Calculated properties

[r²SCAN ΔSCF] Ga2O3 in the amorphous state, Ga atom (neighbours O at 1.87, 2.00, 2.05 and 2.06 Å; H at 1.52 Å; nearest metal Ga at 3.03 Å; 1.52 Å from the defect) at an O vacancy with one H 2.5 Å away (charge -1; as H on metal; the missing O was bonded to 3 Ga; the metals nearest to the vacant site are Ga at 1.1 Å, Ga at 1.6 Å, Ga at 2.5 Å, Ga at 3.1 Å and Ga at 3.4 Å) (remark: not checked against measurements; a learned potential made the glass; metals trap two of the electrons; without the cell's charged background, about 0.2 eV higher per unit of positive charge): core-level Ga 2p binding-energy shift (relative to its element's mean in the defect-free film) = -0.51 eV
[PBEsol ΔSCF on HSE06 geometries] SiO2/GaN stack with interfaces on the polar GaN faces, Ga atom (bonded to 3 N at 2.01 to 2.04 Å and 1 Si at 2.48 Å; 1.8 Å from the defect's centre; 0.5 Å into the GaN from the interface at the Ga face (0001) of GaN) at an O vacancy (charge 0; 0.7 Å into the amorphous SiO2 from the interface at the Ga face (0001) of GaN) in a stack (remark: atoms' shifts narrowly missed their lab check; one small model of the interface): core-level Ga 2p binding-energy shift (relative to the mean line inside the GaN without the defect) = -0.37 eV, initial-state part of the Ga 2p shift (relative to the mean line inside the GaN without the defect) = -0.30 eV, final-state (screening) part of the Ga 2p shift (relative to the mean line inside the GaN without the defect) = -0.07 eV